DFT results

We ran PET-OMat-S (machine-learned potential) on SrCaAg (space group I4mm) (remark: without LO-TO splitting) and found that its maximum zone-center phonon frequency (no LO-TO splitting) is 143 cm^-1.

We ran DFT (PBEsol) on MoSi₃C₄ (space group Cm) (remark: without LO-TO splitting) and found that its maximum zone-center phonon frequency (no LO-TO splitting) is 788 cm^-1.

When Pd6InBi2 (space group P-62m) is calculated with MACE-MPA-0 (machine-learned potential) (remark: without LO-TO splitting), the maximum zone-center phonon frequency (no LO-TO splitting) is 169 cm^-1.

When Au₇Zn₂Ga₂ (space group Imm2) is calculated with DFT (PBEsol) (remark: without LO-TO splitting), the maximum zone-center phonon frequency (no LO-TO splitting) is 182 cm^-1.

We ran DFT (PBEsol) on ZrPd2Si2 (space group Cmc21) (remark: without LO-TO splitting) and found that its maximum zone-center phonon frequency (no LO-TO splitting) is 481 cm^-1.

We ran PET-OMAD-S (machine-learned potential) on Y2HfGa2 (space group P4/mbm) (remark: without LO-TO splitting) and found that its maximum zone-center phonon frequency (no LO-TO splitting) is 206 cm^-1.

We ran DFT (PBEsol) on Y₅ScAl₄ (space group P4/mmm) (remark: without LO-TO splitting) and found that its maximum zone-center phonon frequency (no LO-TO splitting) is 238 cm^-1.

When TiP₂O₆F₂ (space group P3̄) is calculated with SevenNet-l3i5+D3(BJ) (machine-learned potential) (remark: without LO-TO splitting), the maximum zone-center phonon frequency (no LO-TO splitting) is 1096 cm^-1.

We ran PET-OMat-S (machine-learned potential) on ScTaRuFe (space group F4̄3m) (remark: without LO-TO splitting) and found that its maximum zone-center phonon frequency (no LO-TO splitting) is 274 cm^-1.

When Po₂Bi₂S (space group R3̄m) is calculated with DFT-LDA (remark: without LO-TO splitting), the maximum zone-center phonon frequency (no LO-TO splitting) is 186 cm^-1.

We ran DFT (PBEsol) on SrLa₇ (space group Immm) (remark: without LO-TO splitting) and found that its maximum zone-center phonon frequency (no LO-TO splitting) is 103 cm^-1.

We ran DFT (PBEsol) on BaNi2Ga2 (space group I4/mmm) (remark: without LO-TO splitting) and found that its maximum zone-center phonon frequency (no LO-TO splitting) is 197 cm^-1.

When Ag₅Sn (space group C2/m) is calculated with PET-OMAD-S (machine-learned potential) (remark: without LO-TO splitting), the maximum zone-center phonon frequency (no LO-TO splitting) is 165 cm^-1.

When Co₄Ga₃Ge (space group P4/mmm) is calculated with DFT (PBEsol) (remark: without LO-TO splitting), the maximum zone-center phonon frequency (no LO-TO splitting) is 246 cm^-1.

We ran MACE-MPA-0 (machine-learned potential) on Sc₄FeGa₃ (space group P4/mmm) (remark: without LO-TO splitting) and found that its maximum zone-center phonon frequency (no LO-TO splitting) is 245 cm^-1.

When CaPdAs₂ (space group Cmcm) is calculated with PET-OMat-S (machine-learned potential) (remark: without LO-TO splitting), the maximum zone-center phonon frequency (no LO-TO splitting) is 253 cm^-1.

We ran PET-OMat-S (machine-learned potential) on BaYCuSe3 (space group P21/m) (remark: without LO-TO splitting) and found that its maximum zone-center phonon frequency (no LO-TO splitting) is 197 cm^-1.

When FrZnBi (space group P-6m2) is calculated with PET-MAD-S 1.6 (machine-learned potential) (remark: without LO-TO splitting), the maximum zone-center phonon frequency (no LO-TO splitting) is 166 cm^-1.

We ran DFT (PBEsol) on Ba₆PN₂ (space group C2/m) (remark: doubtful: it relaxed to a cell whose proportions differ from the given one's by over 8%; without LO-TO splitting) and found that its maximum zone-center phonon frequency (no LO-TO splitting) is 291 cm^-1.

When InSnBi (space group I4mm) is calculated with PET-OMat-S (machine-learned potential) (remark: without LO-TO splitting), the maximum zone-center phonon frequency (no LO-TO splitting) is 101 cm^-1.

When Sc₃Zn₂Ga (space group P4/mmm) is calculated with DFT (PBEsol) (remark: without LO-TO splitting), the maximum zone-center phonon frequency (no LO-TO splitting) is 223 cm^-1.

We ran DFT (PBEsol) on Ba₅Sr₄Mg (space group P4/mmm) (remark: without LO-TO splitting) and found that its maximum zone-center phonon frequency (no LO-TO splitting) is 162 cm^-1.

We ran MACE-MPA-0 (machine-learned potential) on Mn₂Rh₃Sb (space group P3̄m1) (remark: without LO-TO splitting) and found that its maximum zone-center phonon frequency (no LO-TO splitting) is 217 cm^-1.

When Sr₄IrPd (space group C2/c) is calculated with PET-MAD-S 1.6 (machine-learned potential) (remark: without LO-TO splitting), the maximum zone-center phonon frequency (no LO-TO splitting) is 170 cm^-1.